{"compound": "germanium (100) surface in the 2×1 reconstruction with one hydrogen atom at each end of every dimer", "system": "etch step (*Ge)2(*GeH)Ge(OH) + H2O(g) + H2O(g) → (*Ge)2Ge(OH)2 + *GeH2 + H2O(g) (H2O breaking the Ge-Ge dimer bond, with a second H2O as the proton's relay), supercell cross-section 1.28 nm²", "method": "r²SCAN+rVV10", "barrier ZPE correction (referenced to the adsorbed initial state) [eV]": -0.15, "zero-point energy difference, transition state minus isolated reactants [eV]": 0.05, "ZPE contribution to E_coads of both molecules before reaction [eV]": 0.20, "change in zero-point energy from isolated reactants to isolated products [eV]": -0.01}
{"compound": "Si(100)-(2×1), with one H on each dimer atom", "system": "reaction Si-H* + La(iPrCp)3 → Si-La(iPrCp)2* + iPrCpH (ligand exchange on a hydrogen-ended surface), 1.18 nm² cell", "method": "r²SCAN+rVV10", "remark": "crowded by its periodic images", "ZPVE correction to ΔE‡ referenced to the adsorbed reactants [eV]": -0.07, "zero-point correction to ETS − E(separated reactants) [eV]": -0.07}
{"compound": "adsorbate-free InAs(001)-β2(2×4)", "system": "reaction In(CH3)3(g) → In(CH3)2* + CH3* (dissociative adsorption) at the two atoms of one dimer (bare As and bare As), topmost dimer, cell area 2.96 nm²", "method": "r²SCAN+rVV10", "zero-point vibrational contribution to the activation energy out of the adsorbed precursor state [eV]": 0.01, "zero-point vibrational contribution to the energy of the activated complex, relative to the separated reactants [eV]": 0.03, "zero-point vibrational energy (ZPVE) correction to the adsorption energy of the reactant before it reacts [eV]": 0.02, "change in zero-point energy from the separated reactants to the product [eV]": 0.08}
{"compound": "α-cristobalite SiO2(101) at a hydroxyl coverage of 4.9 nm⁻² (one OH per silanol Si)", "system": "reaction O-Si(NMe2)3* + NH3 → O-Si(NH2)(NMe2)2* + HNMe2 (co-reactant's ligand exchange; following O-H* + Si(NMe2)4 → O-Si(NMe2)3* + HNMe2; the grafted Si is bonded to one O of the surface), slab area 1.63 nm² per cell", "method": "r²SCAN+rVV10", "ZPVE correction to ΔE‡ referenced to the adsorbed reactants [eV]": 0.12, "zero-point correction to ETS − E(separated reactants) [eV]": 0.20, "ΔZPE of adsorption prior to reaction [eV]": 0.08, "zero-point vibrational energy (ZPVE) correction to the energy of reaction, from separated reactants to separated products [eV]": 0.06}
{"compound": "β-Si3N4(0001) surface with 6.0 NH2 groups and 6.0 NH groups per nm²", "system": "etch step (*N)SiF3 + PF3(g) → *N(PF2) + SiF4(g) (PF3 breaking the last Si-N back bond; once the site has reacted with 2 HF), supercell cross-section 1.50 nm²", "method": "r²SCAN+rVV10", "barrier ZPE correction (referenced to the adsorbed initial state) [eV]": -0.03, "zero-point energy difference, transition state minus isolated reactants [eV]": -0.01, "zero-point vibrational energy (ZPVE) correction to the pre-reaction adsorption energy [eV]": 0.02, "change in zero-point energy from isolated reactants to isolated products [eV]": 0.00}
{"compound": "amorphous Al2O3 with 7.2 F per nm²", "system": "ligand transfer F* + Si(CH3)3(NMe2) → NMe2* + SiF(CH3)3, which hands NMe2 to a top Al atom (originally bonded to 2 O and 2 F), 1.11 nm² cell", "method": "r²SCAN+rVV10", "remark": "one patch of a glass that a learned potential made; the surface is metastable, as it has a lower form", "ZPE correction to Ea (from the adsorbed state) [eV]": -0.02, "zero-point contribution to the energy of the transition state above the separated reactants [eV]": -0.01, "ΔZPE_ads (before reaction) [eV]": 0.01, "change in zero-point energy from the separated reactants to the separated products [eV]": 0.00}